| crystal | symmetry | case | functional | result |
|---|---|---|---|---|
| NiAgIn4 | P4/mmm, tetragonal | at 1.5 GPa | PET-OMat-S (machine-learned potential) | lowest optical phonon at the zone centre (negative if imaginary) 74.86 cm⁻¹ |
| SrCa2O3 | P-3m1, trigonal | - | PBEsol | lowest optical phonon at the zone centre (negative if imaginary) 118.5 cm⁻¹; mean electronic relative permittivity 3.886; mean lattice thermal conductivity at 300 K 8.419 W/(m K); lattice thermal conductivity across the c axis at 300 K 8.880 W/(m K); lattice thermal conductivity along the c axis at 300 K 7.496 W/(m K); mean lattice thermal conductivity at 300 K with a single isotope of each element 8.489 W/(m K) |